First-principles data

PBEsol run on perovskite cell of 8 BaTiO3 units with co-substitution of 1 Ba by Na and 1 Ti by Nb, one quasi-random cell, stress-free (remark: not checked against measurements) finished: energy with respect to 0.875 BaTiO3 + 0.125 NaNbO3 in their perovskite phases = 29.4 meV per formula unit